First-principles data

| Formula | Symmetry | Case | Method | Remark | Result | lab value |
|---|---|---|---|---|---|---|
| Mg3BN3 | P4/mmm | -2% biaxial strain in the (001) plane | r2SCAN | doubtful: two programs disagree under PBEsol | lattice thermal conductivity along the c axis at 300 K 18.04 W/(m K) | - |
| O8 Pb1 Si2 Sn1 | Cmmm | - | HSE06 | - | calculated smallest direct gap 2.781 eV | - |
| Cd1 Sc1 Zr4 | Cmmm | - | AM05 | doubtful: it includes the strain energy of another functional's geometry | energy of formation -0.1 eV/atom | - |
| Al2 Nb1 Ru3 | Cmmm | - | LDA | doubtful: it includes the strain energy of another functional's geometry | energy of formation -0.6 eV/atom | - |
| Ga2AlP2As | P3m1 | +2.4% biaxial strain in the (0001) plane | r2SCAN | - | strain normal to the (0001) plane -1.016 % | - |
| ordered CdS$_{0.25}$Se$_{0.75}$ | R3m | - | HSE06 | - | calculated band gap 1.5 eV | - |
| Cu2 Hg1 S1 Se3 Ti1 | Cm | - | HSE06 | - | calculated band gap 1.0 eV | - |
| As1 Ir1 Ti1 | F-43m | with the lattice vectors of TiCoAs | HSE06 | - | calculated band gap 1.9 eV | - |
| Sn7S5Se2 | R-3m | on the lattice of Pb7S5Se2 | r2SCAN | without LO-TO splitting | top optical phonon 205 cm-1 | - |
| Ga4BSb5 | I-4m2 | - | PBEsol | - | shear modulus (Hill average) 33.34 GPa; Young's modulus (Hill average) 83.97 GPa; elastic constant C11 102.5 GPa; elastic constant C12 30.29 GPa; elastic constant C13 40.97 GPa; elastic constant C33 93.71 GPa | - |
| hexagonal zinc metatitanate | - | - | HSE06 | - | calculated band gap 4.9 eV | band gap = 3.1 eV |
| Ge2 Ni1 Ru1 Sr1 | F222 | - | vdW-DF3-opt2 | - | calculated band gap 0.0 eV | - |